Relaxed structures from a DFT study of an ordered monolayer of the sulfonic acid C10H5F17O3S (R-SO3H → RSO3* + ½ H2, R = 1H,1H,2H,2H-perfluorodecyl) on bare Ta(110)

They can include metastable forms, forms that only their symmetry keeps from distorting, and reference structures, such as a clean host or a free molecule. Many lattices were held, and may come from another functional. Learned potentials proposed many of the starting structures, and made any amorphous part.

A slab (20 C, 34 F, 8 H, 6 O, 2 S and 28 Ta atoms), relaxed in rev-vdW-DF2 with the first 14 atoms held:
98
Lattice="-9.5081 2.6893 0 -0.9508 -5.3786 0 0 0 42" pbc="T T F"
Ta -2.852 -4.034 1
Ta -9.508 -1.345 1
Ta -6.656 -1.345 1
Ta -3.803 -1.345 1
Ta -0.951 -1.345 1
Ta -7.606 1.345 1
Ta -4.754 1.345 1
Ta -7.606 -2.689 3.329
Ta -4.754 -2.689 3.329
Ta -1.902 -2.689 3.329
Ta -8.557 0 3.329
Ta -5.705 0 3.329
Ta -2.852 0 3.329
Ta 0 0 3.329
Ta -5.711 -4.029 5.64
Ta -2.864 -4.048 5.624
Ta -0.934 -1.327 5.63
Ta -7.604 1.337 5.644
Ta -9.496 -1.35 5.68
Ta -6.656 -1.344 5.653
Ta -3.815 -1.34 5.677
Ta -1.897 -2.692 7.717
Ta -7.59 -2.734 7.979
Ta -4.737 -2.727 8.005
Ta -8.58 0.034 8.025
Ta -5.726 0.042 7.971
Ta -2.847 0.007 8.048
Ta -10.453 -2.685 8.07
O -7.675 -2.552 10.197
O -3.138 -0.34 10.235
O -5.618 -0.151 10.21
O -10.151 -2.35 10.309
O -4.566 -2.399 10.266
O -8.716 -0.297 10.277
S -8.835 -1.735 10.645
S -4.442 -0.96 10.622
H -4.574 -4.278 12.255
C -8.668 -1.82 12.417
C -4.443 -0.895 12.402
H -8.705 -2.899 12.637
H -7.646 -1.459 12.608
H -3.561 -1.463 12.733
H -5.348 -1.421 12.734
H -5.348 1.073 12.666
C -4.387 0.566 12.847
H -1.213 -4.025 12.986
H -9.581 0.04 13.121
C -9.691 -1.049 13.25
C -3.973 0.76 14.297
F -4.587 -3.292 14.467
F -2.846 0.007 14.564
C -9.435 -1.425 14.705
F -9.652 -2.782 14.855
F -8.11 -1.192 15.014
F -5.4 -0.902 15.136
F -6.166 1.185 15.073
F -2.073 -3.287 15.309
C -5.067 0.409 15.349
C -0.789 -3.377 15.774
F -9.805 0.577 15.904
C -4.685 0.598 16.858
F -1.656 -5.138 17.115
F -5.281 -3.479 17.053
F -3.607 -0.198 17.114
C -0.803 -4.076 17.178
F -9.05 -1.834 17.442
F -6.334 -0.993 17.532
F -6.833 1.158 17.753
C -5.838 0.231 17.87
F -2.396 -2.504 17.979
C -1.262 -3.161 18.362
F -9.79 0.441 18.624
C -5.374 0.174 19.368
F -2.748 -4.629 19.515
F -4.478 -0.845 19.49
F -5.709 -4.025 19.678
C -1.564 -3.97 19.678
F -10.079 -2.198 19.867
F -7.366 -1.042 19.944
C -6.536 -0.061 20.406
F -7.242 1.101 20.519
F -2.448 -1.994 20.672
C -1.662 -3.072 20.96
F -9.923 0.065 21.283
F -5.436 -1.713 21.749
C -6.031 -0.487 21.828
F -3.584 -4.057 21.961
C -2.266 -3.81 22.2
F -5.117 0.431 22.257
F -1.616 -4.999 22.375
F -8.037 -1.55 22.599
C -7.131 -0.602 22.931
F -7.759 0.577 23.123
F -2.714 -1.785 23.413
C -2.182 -3.021 23.548
F -0.907 -2.908 23.971
F -6.533 -0.967 24.086
F -2.887 -3.698 24.481

A slab (20 C, 34 F, 8 H, 6 O, 2 S and 28 Ta atoms), relaxed in rev-vdW-DF2 with the first 14 atoms held:
98
Lattice="-9.5081 2.6893 0 -0.9508 -5.3786 0 0 0 42" pbc="T T F"
Ta -2.852 -4.034 1
Ta -9.508 -1.345 1
Ta -6.656 -1.345 1
Ta -3.803 -1.345 1
Ta -0.951 -1.345 1
Ta -7.606 1.345 1
Ta -4.754 1.345 1
Ta -7.606 -2.689 3.329
Ta -4.754 -2.689 3.329
Ta -1.902 -2.689 3.329
Ta -8.557 0 3.329
Ta -5.705 0 3.329
Ta -2.852 0 3.329
Ta 0 0 3.329
Ta -2.868 -4.049 5.625
Ta -0.934 -1.33 5.622
Ta -7.6 1.34 5.646
Ta -4.765 1.345 5.642
Ta -9.493 -1.35 5.677
Ta -6.654 -1.344 5.66
Ta -3.814 -1.337 5.677
Ta -1.895 -2.69 7.706
Ta -7.586 -2.731 7.989
Ta -4.743 -2.724 8.01
Ta -8.572 0.029 8.026
Ta -5.726 0.046 7.986
Ta -2.85 0.011 8.049
Ta -0.002 -0.009 8.047
O -7.705 -2.548 10.238
O -10.189 -2.375 10.249
O -4.513 -2.395 10.188
O -8.774 -0.306 10.261
O -3.126 -0.308 10.281
O -5.606 -0.166 10.276
S -8.89 -1.746 10.631
S -4.415 -0.972 10.633
C -8.874 -1.795 12.406
C -4.419 -1.171 12.408
H -5.161 -1.968 12.566
H -1.518 -4.296 12.702
H -8.818 -2.866 12.656
H -3.424 -1.565 12.664
H -7.937 -1.308 12.712
H -0.623 -2.747 12.828
H -5.648 0.591 12.78
C -10.095 -1.136 13.054
C -4.779 0.074 13.22
H -3.939 0.782 13.281
F -6.184 -1.31 14.53
C -9.953 -1.331 14.554
C -5.137 -0.408 14.621
F -9.881 -2.685 14.83
F -2.776 -3.903 14.953
F -8.772 -0.754 14.965
F -6.706 1.278 15.098
F -4.064 -1.085 15.156
F -1.558 -2.075 15.316
C -1.578 -3.437 15.444
F -5.538 -3.729 15.65
C -5.574 0.705 15.618
C -1.457 -3.83 16.96
F -6.796 -0.754 17.058
C -5.84 0.222 17.087
F -0.78 0.215 17.063
F -3.661 -3.059 17.423
F -9.683 -0.905 17.359
F -4.67 -0.298 17.56
F -7.378 1.994 17.56
C -2.404 -3.076 17.945
F -1.967 -1.794 18.066
C -6.32 1.322 18.096
F -6.244 -3.18 18.292
C -2.463 -3.758 19.375
F -8.049 0.272 19.361
F -2.502 0.683 19.35
C -6.771 0.731 19.49
F -1.276 -4.378 19.634
F -5.96 -0.314 19.825
F -8.333 -2.475 20.238
F -3.853 -2.02 20.186
C -2.748 -2.746 20.533
F -1.676 -1.908 20.653
C -6.723 1.782 20.654
F -6.371 -3.277 20.898
F -8.685 1.076 21.825
F -4.076 -4.215 21.89
C -2.983 -3.403 21.936
C -7.351 1.291 21.999
F -1.892 -4.156 22.258
F -6.747 0.119 22.358
F -4.263 -1.578 22.841
F -8.699 -1.9 22.905
C -3.211 -2.384 23.104
C -8.148 -3.098 23.201
F -2.115 -1.623 23.311
F -6.851 -2.919 23.529
F -3.471 -3.085 24.23
F -7.845 1.759 24.266

A slab (20 C, 34 F, 8 H, 6 O, 2 S and 28 Ta atoms), relaxed in rev-vdW-DF2 with the first 14 atoms held:
98
Lattice="-9.5081 2.6893 0 -0.9508 -5.3786 0 0 0 42" pbc="T T F"
Ta -2.852 -4.034 1
Ta -9.508 -1.345 1
Ta -6.656 -1.345 1
Ta -3.803 -1.345 1
Ta -0.951 -1.345 1
Ta -7.606 1.345 1
Ta -4.754 1.345 1
Ta -7.606 -2.689 3.329
Ta -4.754 -2.689 3.329
Ta -1.902 -2.689 3.329
Ta -8.557 0 3.329
Ta -5.705 0 3.329
Ta -2.852 0 3.329
Ta 0 0 3.329
Ta -2.837 -4.023 5.614
Ta -3.818 -1.355 5.612
Ta -5.726 -4.025 5.672
Ta -9.501 -1.356 5.664
Ta -0.932 -1.353 5.674
Ta -6.667 -1.335 5.657
Ta -7.608 1.344 5.656
Ta -2.853 -0.002 7.693
Ta -7.641 -2.66 7.988
Ta -4.749 -2.665 8.016
Ta -1.908 -2.709 8.028
Ta -8.534 -0.018 8.006
Ta -5.689 0.011 8.034
Ta -0.031 -0.019 8.043
O -4.964 -2.964 10.182
O -7.449 -2.751 10.241
O -1.696 -2.444 10.196
O -8.718 0.078 10.27
O -5.467 0.377 10.314
O -0.281 -0.379 10.358
S -6.263 -3.555 10.63
S -0.412 -1.831 10.659
C -6.129 -3.375 12.398
C -0.528 -2.047 12.428
H -2.606 -1.362 12.409
H -0.615 -3.141 12.534
H -5.743 -2.35 12.517
H -8.27 -3.074 12.553
H -5.357 -4.082 12.735
H -9.081 0.958 12.863
C -1.718 -1.317 13.062
C -6.509 1.823 13.124
H -1.472 -0.261 13.247
H -6.743 0.758 13.264
F -2.768 -3.175 14.108
F -7.256 -1.498 14.281
C -2.064 -2.01 14.376
C -7.352 -2.868 14.473
F -4.105 -0.876 14.719
F -9.663 -2.537 14.894
F -0.911 -2.383 15.03
F -6.195 -3.265 15.103
C -8.551 -3.142 15.434
C -2.917 -1.152 15.358
F -7.805 0.887 15.439
F -2.25 0.024 15.558
F -4.114 -2.787 16.624
C -3.218 -1.769 16.773
C -8.338 -2.673 16.915
F -7.973 -1.359 16.892
F -4.745 0.014 17.177
F -2.064 -2.267 17.299
F -1.099 -4.8 17.427
F -7.317 -3.42 17.419
C -3.794 -0.734 17.803
C -9.56 -2.857 17.881
F -8.952 1.202 17.856
F -2.782 0.083 18.213
F -5.692 -1.815 18.744
C -4.434 -1.402 19.072
F -3.686 -2.484 19.43
C -9.256 -2.427 19.366
F -8.924 -1.105 19.352
F -8.196 -3.154 19.824
F -4.923 0.79 19.876
F -1.86 -4.327 20.113
F -0.562 -1.143 20.205
C -4.538 -0.444 20.31
C -0.938 -5.295 20.379
F -3.311 -0.344 20.895
F -6.815 -0.582 20.971
C -5.568 -0.945 21.378
F -5.499 -2.307 21.455
C -10.011 -2.482 21.884
F -9.322 -1.315 22.049
F -8.249 1.847 22.207
F -2.526 -4.151 22.714
C -5.369 -0.403 22.83
F -5.282 0.945 22.826
F -1.397 -0.965 22.862
C -0.72 0.202 22.923
F -4.257 -0.918 23.393
F -6.439 -0.771 23.57
F -1.139 -5.048 24.157

A slab (10 C, 17 F, 4 H, 3 O, 1 S and 16 Ta atoms), relaxed in rev-vdW-DF2 with the first 8 atoms held:
51
Lattice="-5.7048 0 0 -0.9508 -5.3786 0 0 0 42" pbc="T T F"
Ta -5.705 -4.034 1
Ta -2.852 -4.034 1
Ta -3.803 -1.345 1
Ta -0.951 -1.345 1
Ta -4.754 -2.689 3.329
Ta -1.902 -2.689 3.329
Ta -2.852 0 3.329
Ta 0 0 3.329
Ta -5.711 -4.04 5.638
Ta -2.852 -4.046 5.655
Ta -0.948 -1.352 5.683
Ta -3.787 -1.332 5.655
Ta -4.721 -2.716 7.758
Ta -0.972 -5.375 8.034
Ta -1.909 -2.736 8.021
Ta -3.797 -5.325 8.078
O -1.643 -2.426 10.231
O -0.197 -0.381 10.243
O -2.675 -0.169 10.312
S -1.491 -1.002 10.649
H -5.696 -2.728 12.252
C -1.423 -1.081 12.425
H -2.345 -1.598 12.729
H -4.989 -1.181 12.802
H -1.446 -0.046 12.797
C -5.871 -1.835 12.875
F -4.283 -3.85 14.199
C -6.062 -2.289 14.31
F -1.308 -3.298 14.353
C -4.76 -2.823 14.982
F -3.847 -1.801 14.954
F -0.832 -1.247 15.072
F -2.985 -4.725 16.442
F -5.742 -4.434 16.415
C -4.921 -3.341 16.455
C -3.586 -3.743 17.174
F -2.772 -2.647 17.21
F -5.516 -2.36 17.19
F -4.653 -5.311 18.632
C -3.783 -4.257 18.649
F -1.016 -0.423 18.671
F -1.555 -3.712 19.313
C -2.464 -4.732 19.356
F -4.322 -3.242 19.382
C -2.647 -5.158 20.853
F -5.58 -1.352 20.949
F -2.597 -0.805 20.915
F -6.119 -4.665 21.591
F -3.119 -4.1 21.572
C -0.392 -0.268 21.565
F -0.704 -0.602 22.836

A slab (10 C, 17 F, 4 H, 3 O, 1 S and 16 Ta atoms), relaxed in rev-vdW-DF2 with the first 8 atoms held:
51
Lattice="5.7048 0 0 -1.9016 5.3786 0 0 0 42" pbc="T T F"
Ta 0.951 1.345 1
Ta 3.803 1.345 1
Ta 0 4.034 1
Ta 2.852 4.034 1
Ta 0 0 3.329
Ta 2.852 0 3.329
Ta -0.951 2.689 3.329
Ta 1.902 2.689 3.329
Ta 0.944 1.352 5.617
Ta 3.797 1.359 5.645
Ta -0.016 4.037 5.644
Ta 2.848 4.036 5.694
Ta 2.833 0.013 7.79
Ta 0.053 0.08 8.034
Ta 1.845 2.612 8.043
Ta -0.909 2.664 8.05
O 3.504 5.09 10.212
O 4.552 2.845 10.274
O 2.08 3.044 10.26
S 3.373 3.669 10.644
H -0.749 5.229 12.327
C 3.352 3.753 12.42
H 2.47 4.366 12.663
H 3.194 2.73 12.789
H -0.248 3.636 12.973
C -1.061 4.379 12.956
F 2.431 0.989 14.245
F 5.371 0.544 14.324
C -1.312 4.888 14.362
C 1.854 0.058 15.081
F 3.856 3.881 15.134
F 0.832 4.401 15.231
F 1.133 2.004 16.24
C 1.598 0.74 16.474
F 3.946 1.113 16.596
F 0.655 0.035 17.154
C 2.87 0.822 17.382
F 3.178 3.104 17.962
F 1.144 4.975 17.955
C 2.783 1.919 18.506
F 1.493 2.039 18.928
F 4.838 1.026 19.336
C 3.675 1.599 19.759
F -0.79 3.634 19.905
F 3.007 0.71 20.549
C 4.031 2.867 20.606
F 2.889 3.587 20.824
F 0.049 1.756 21.851
C 4.68 2.568 21.996
F -0.617 3.737 22.538
F 3.796 1.986 22.831

A slab (10 C, 17 F, 4 H, 3 O, 1 S and 16 Ta atoms), relaxed in rev-vdW-DF2 with the first 8 atoms held:
51
Lattice="-5.7048 0 0 -0.9508 -5.3786 0 0 0 42" pbc="T T F"
Ta -5.705 -4.034 1
Ta -2.852 -4.034 1
Ta -3.803 -1.345 1
Ta -0.951 -1.345 1
Ta -4.754 -2.689 3.329
Ta -1.902 -2.689 3.329
Ta -2.852 0 3.329
Ta 0 0 3.329
Ta -2.846 -4.024 5.641
Ta -5.707 -4.025 5.655
Ta -3.817 -1.353 5.651
Ta -0.953 -1.338 5.684
Ta -3.838 -5.354 7.756
Ta -0.959 -5.334 8.023
Ta -4.76 -2.736 8.064
Ta -1.875 -2.683 8.054
O -4.898 -2.518 10.27
O -1.67 -2.328 10.282
O -0.244 -0.266 10.261
S -0.374 -1.696 10.656
H -5.431 -3.748 12.361
C -0.324 -1.638 12.44
H -5.187 -0.959 12.645
H -1.254 -1.152 12.768
C -5.816 -3.016 13.091
H -1.052 -3.398 13.512
F -3.552 -2.565 13.633
C -4.785 -2.865 14.194
F -4.005 -5.1 14.377
F -5.125 -1.804 15.009
C -4.6 -4.107 15.117
F -5.84 -4.532 15.5
F -2.636 -3.136 16.056
C -3.761 -3.828 16.415
F -1.519 -0.458 16.467
C -3.325 -5.096 17.231
F -4.525 -3.05 17.231
F -3.493 -0.453 17.494
F -1.52 -3.978 18.312
C -2.614 -4.749 18.594
F -0.306 -1.336 18.693
F -3.482 -4.036 19.365
C -1.19 -0.608 19.434
F -2.281 -1.379 19.715
F -6.04 -4.859 20.522
C -0.492 -0.235 20.789
F -4.799 -2.184 20.988
F -2.305 -4.892 21.56
C -5.721 -1.452 21.649
F -1.057 -2.246 21.979
F -5.162 -0.975 22.783

A slab (10 C, 17 F, 4 H, 3 O, 1 S and 20 Ta atoms), relaxed in rev-vdW-DF2 with the first 10 atoms held:
55
Lattice="-6.6556 2.6893 0 -0.9508 -5.3786 0 0 0 42" pbc="T T F"
Ta -2.852 -4.034 1
Ta -6.656 -1.345 1
Ta -3.803 -1.345 1
Ta -0.951 -1.345 1
Ta -4.754 1.345 1
Ta -4.754 -2.689 3.329
Ta -1.902 -2.689 3.329
Ta -5.705 0 3.329
Ta -2.852 0 3.329
Ta 0 0 3.329
Ta -3.794 -1.336 5.637
Ta -4.75 1.345 5.638
Ta -2.842 -4.034 5.691
Ta -6.67 -1.35 5.656
Ta -0.96 -1.33 5.667
Ta -4.738 -2.653 7.793
Ta -5.743 0.008 7.81
Ta -1.889 -2.659 8.048
Ta -2.854 -0.017 8.062
Ta -6.63 2.653 8.091
O -1.114 -5.234 10.315
O -2.152 -2.979 10.272
O -2.634 0.352 10.258
S -2.295 -4.408 10.675
H -3.775 -2.731 12.325
C -2.314 -4.371 12.457
F -4.504 0.715 12.516
H -1.321 -3.981 12.728
H -1.421 -0.04 12.785
C -3.424 -3.487 13.047
C -3.686 1.111 13.542
H -3.008 -2.943 13.908
F -5.921 -2.303 13.888
F -3.287 -0.042 14.205
F -6.622 0.848 14.232
C -5.479 -3.421 14.554
C -5.761 1.25 15.22
F -1.415 -4.879 15.513
F -4.637 -3.017 15.555
F -5.318 0.149 15.893
F -1.944 -1.766 16.067
C -6.566 2.158 16.228
C -1.068 -1.277 16.996
F -6.658 -2.701 17.147
F -2.368 0.702 17.334
F -0.54 -2.323 17.694
F -3.907 -1.598 17.84
C -1.855 -0.368 18.011
C -3.035 -1.083 18.755
F -0.979 0.085 18.955
F -4.47 0.835 19.013
F -2.535 -2.102 19.512
C -3.868 -0.157 19.706
F -4.824 -0.912 20.293
F -3.09 0.386 20.664

A slab (10 C, 17 F, 4 H, 3 O, 1 S and 20 Ta atoms), relaxed in rev-vdW-DF2 with the first 10 atoms held:
55
Lattice="-6.6556 2.6893 0 -0.9508 -5.3786 0 0 0 42" pbc="T T F"
Ta -2.852 -4.034 1
Ta -6.656 -1.345 1
Ta -3.803 -1.345 1
Ta -0.951 -1.345 1
Ta -4.754 1.345 1
Ta -4.754 -2.689 3.329
Ta -1.902 -2.689 3.329
Ta -5.705 0 3.329
Ta -2.852 0 3.329
Ta 0 0 3.329
Ta -2.851 -4.034 5.636
Ta -0.945 -1.336 5.637
Ta -3.819 -1.351 5.655
Ta -6.647 -1.342 5.693
Ta -4.766 1.36 5.663
Ta -1.891 -2.653 7.796
Ta -2.894 0.007 7.808
Ta -5.693 0.034 8.044
Ta -4.734 -2.728 8.085
Ta -0.01 -0.015 8.057
O -4.94 -2.548 10.303
O -7.406 -2.325 10.262
O -5.953 -0.287 10.269
S -6.112 -1.714 10.673
H -4.428 -0.348 12.353
C -6.187 -1.667 12.456
H -7.13 -1.143 12.671
H -6.294 -2.711 12.786
F -3.385 -2.707 12.839
C -4.987 -0.946 13.093
C -4.023 -1.911 13.762
F -2.114 -0.49 13.77
H -5.353 -0.255 13.866
F -4.717 -2.76 14.611
C -2.939 -1.181 14.621
F -1.584 -3.15 14.815
F -6.569 1.536 15.22
F -3.582 -0.277 15.426
C -2.072 -2.099 15.55
C -0.84 -1.368 16.208
F -2.879 -2.594 16.527
F -1.239 -0.161 16.702
F -6.37 -0.674 16.841
F -4.747 1.726 17.107
C -6.808 0.511 17.368
C -5.601 1.251 18.058
F -1.074 -2.436 18.338
F -4.15 -0.632 18.326
F -6.105 2.309 18.761
F -3.725 -3.709 19.031
C -4.779 0.347 19.041
F -5.63 -0.237 19.934
C -3.673 1.094 19.859
F -3.033 0.186 20.63
F -5.157 -3.337 20.658

A slab (10 C, 17 F, 4 H, 3 O, 1 S and 20 Ta atoms), relaxed in rev-vdW-DF2 with the first 10 atoms held:
55
Lattice="-6.6556 2.6893 0 -0.9508 -5.3786 0 0 0 42" pbc="T T F"
Ta -2.852 -4.034 1
Ta -6.656 -1.345 1
Ta -3.803 -1.345 1
Ta -0.951 -1.345 1
Ta -4.754 1.345 1
Ta -4.754 -2.689 3.329
Ta -1.902 -2.689 3.329
Ta -5.705 0 3.329
Ta -2.852 0 3.329
Ta 0 0 3.329
Ta -2.855 -4.034 5.639
Ta -3.81 -1.353 5.634
Ta -6.645 -1.362 5.667
Ta -0.935 -1.339 5.657
Ta -4.764 1.343 5.692
Ta -1.858 -2.695 7.813
Ta -2.866 -0.041 7.793
Ta -0.977 -5.344 8.092
Ta -4.75 -2.672 8.05
Ta -5.718 -0.033 8.052
O -4.954 -3.047 10.222
O -5.439 0.288 10.282
O -6.471 2.544 10.328
S -5.289 1.718 10.673
H -3.206 0.772 12.053
C -5.156 1.721 12.447
H -6.119 -2.592 12.723
H -6.07 1.251 12.836
C -3.871 1.002 12.902
F -3.592 -2.355 13.25
H -4.112 0.054 13.403
F -2.064 -4.746 13.526
C -4.056 -3.504 13.873
C -2.839 -4.213 14.526
F -1.1 -2.588 14.594
F -4.891 -3.096 14.891
F -2.377 0.138 15.286
C -1.927 -3.302 15.423
F -7.248 -2.547 15.822
F -5.61 -0.42 16.022
F -2.696 -2.427 16.125
C -1.066 -4.121 16.452
C -6.502 -0.629 17.037
F -1.887 -4.504 17.47
F -6.962 0.578 17.483
F -5.261 -2.528 17.75
F -3.746 -0.062 17.827
C -5.749 -1.34 18.216
C -4.564 -0.511 18.823
F -2.976 -2.281 19.209
F -6.632 -1.588 19.225
F -5.083 0.562 19.487
C -3.663 -1.299 19.833
F -2.777 -0.431 20.373
F -4.403 -1.842 20.822
